Calculated properties

At the r²SCAN+rVV10 level, a surface Hf atom (bonded to 6 O, and to O of the adsorbate; 1.8 Å below the adsorbate-free surface's top heavy atom; one of 2 alike) beside reacted CF3COOH (split into C2F3O2 (on Hf) and H (on O)) on hydroxylated monoclinic HfO2(-111) surface (2.3 terminal OH/nm², 2.3 bridging OH/nm²) (surface coverage 0.76 nm⁻²) (remark: other products may be lower) shows a minimum Hf–O bond length of 2.06 angstrom, a maximum Hf–O bond length of 2.25 angstrom and a Hf–O bond length to the adsorbate of 2.24 angstrom.
According to r2SCAN, wurtzite Al0.75Sc0.25N with Mg on 4.17% of the cation sites and Hf on 4.17% of the cation sites (stress-free, one quasi-random Al32Sc12Hf2Mg2N48 cell) (remark: the same calculation in r2SCAN+rVV10 missed its lab check) has an ε_∞,⊥ of 4.90 and a high-frequency relative permittivity ε_∞ along c of 5.13.
According to ωB97X-D3(BJ), gaseous SbF2Cl⁺ (doublet, cation of: chlorodifluoroantimony) has a Hirshfeld charge of the antimony atom of 1.07 e, a Hirshfeld charge on each F atom of -0.12 e, a Hirshfeld charge of the chlorine atom of 0.16 e, a spin population (Hirshfeld) of the antimony atom of 0.49, a Hirshfeld spin on each F of 0.11 and a spin population (Hirshfeld) of the chlorine atom of 0.28.
At the rev-vdW-DF2 + harmonic transition-state theory level, H diffusion into the Si-terminated IrSi(011) surface (axes b < a < c, the most weakly bound atom of an adsorbed layer of 10.2 H atoms/nm² (8 per cell), with the others left on the surface, from its most stable site on the surface to that up to 2.15 Å deep, no tunneling) (remark: not checked against measurements) shows a log10 k (k in s⁻¹) at 200 °C of -1.8, a log10 k (k in s⁻¹) at 300 °C of 0.8 and a log10 k (k in s⁻¹) at 400 °C of 2.6.